Calculated properties

We ran DFT (r2SCAN) on ordered TiTa$_{0.5}$Nb$_{0.5}$Ni$_{2}$Al$_{4}$ in #42 (remark: doubtful: it includes the strain energy of another functional's geometry) and found that its ΔE$_{mix}$ vs. Pmm2 TiTaNi$_{2}$Al$_{4}$ and Pmm2 TiNbNi$_{2}$Al$_{4}$ is -0.423 meV per atom.